Computed values

PtCr2O6 (Pnnm) | r²SCAN+U | density of states at the Fermi level with spin-orbit coupling: 0.16 per eV per atom